Computed values

BeCdSeTe [Cc, no. 9]
functional: WC
remark: doubtful: it includes the strain energy of another functional's geometry
mixing energy relative to Be₂SeTe and Cd₂SeTe in the I4̄2d structure: 10.50 meV per atom

Be3CdSe2Te2 [C2]
functional: HISS
remark: doubtful: it includes the strain energy of another functional's geometry
mixing energy relative to Be₂SeTe and Cd₂SeTe in the I4̄2d structure: 49.70 meV per atom